An O atom (bonded to 3 In and 1 Zn at 2.10 to 2.43 Å) in amorphous InGaZnO4 of low density (4.75 g/cm³) (defect-free, quenched sample 3) was studied in DFT (r2SCAN) (remark: such values missed their lab check; a learned potential made the glass), where its ¹⁷O quadrupole coupling constant (C_Q) equals 2.96 MHz and its EFG tensor asymmetry equals 0.08.